Simulation summary

compound  system  functional  remark  out-of-plane IR intensity per cell [km/mol]
α-cristobalite SiO2(101) with 4.9 single silanols per nm²  band of the rock of CH2 bonded to two C (mixed with the Si-O stretch of OH bonded to Ir and Si; bend of CH bonded to two C and Ir; the 2nd highest in wavenumber of 5 such; one mode per cell) at the reacting site after the step O-H* + Ir(EtCp)(cod) → O-Ir(cod)* + EtCpH (cod = 1,5-cyclooctadiene), 1.6 nm² cell  r2SCAN+rVV10  not checked against measurements; the product may have lower forms  31